Ca3SF3 (R-3), at 600 K by DFT-r2SCAN -> lattice heat conductivity 2.3 W/m-K, isotopically pure lattice thermal conductivity 2.3 W/m-K, lattice thermal conductivity including grain-boundary scattering (100 nm grains) 2.0 W/m-K, phononic thermal diffusivity 1.0 mm²/s, C_V/V 2.22 MJ/(m³ K), mode-heat-capacity-weighted average anharmonic linewidth as a percentage of frequency 6.2
tetragonal BMg₃N₃ (P4/mmm), T = 600 K by DFT-r2SCAN -> lattice contribution to the thermal conductivity parallel to a 8.4 W/m-K, κ_lat (b axis) 8.4 W/m-K, c-axis lattice thermal conductivity 5.2 W/m-K
BaGeB2S6 (P1), at 300 K by DFT-r2SCAN -> lattice heat conductivity 3.4 W/m-K, isotopically pure lattice thermal conductivity 3.4 W/m-K, lattice thermal conductivity including grain-boundary scattering (100 nm grains) 2.0 W/m-K, phononic thermal diffusivity 2.0 mm²/s, C_V/V 1.69 MJ/(m³ K), mode-heat-capacity-weighted average anharmonic linewidth as a percentage of frequency 1.2
orthorhombic SiTe₄Zr (Cmc2₁), T = 600 K by r2SCAN+rVV10 -> lattice heat conductivity 2.1 W/m-K, isotopically pure lattice thermal conductivity 2.1 W/m-K, lattice thermal conductivity including grain-boundary scattering (100 nm grains) 1.5 W/m-K, phononic thermal diffusivity 1.5 mm²/s, C_V/V 1.40 MJ/(m³ K), mode-heat-capacity-weighted average anharmonic linewidth as a percentage of frequency 2.8
trigonal Ba₃CaO₉Ru₂ (P3̄m1), T = 600 K by DFT-r2SCAN -> lattice contribution to the thermal conductivity parallel to a 2.3 W/m-K, κ_lat (b axis) 2.3 W/m-K, c-axis lattice thermal conductivity 2.0 W/m-K
tetragonal GeInO₆W (P4₂nm), T = 300 K by r2SCAN+U -> lattice contribution to the thermal conductivity parallel to a 15 W/m-K, κ_lat (b axis) 15 W/m-K, c-axis lattice thermal conductivity 15 W/m-K
rhombohedral BiLa₃S₆ (R3̄), T = 600 K by r2SCAN+rVV10 -> lattice heat conductivity 1.4 W/m-K, isotopically pure lattice thermal conductivity 1.4 W/m-K, lattice thermal conductivity including grain-boundary scattering (100 nm grains) 1.1 W/m-K, phononic thermal diffusivity 1.0 mm²/s, C_V/V 1.39 MJ/(m³ K), mode-heat-capacity-weighted average anharmonic linewidth as a percentage of frequency 4.6
Aurivillius-phase Bi₂O₉W₂ (Pbcn), T = 300 K by DFT-r2SCAN -> lattice contribution to the thermal conductivity parallel to a 1.2 W/m-K, κ_lat (b axis) 2.1 W/m-K, c-axis lattice thermal conductivity 2.7 W/m-K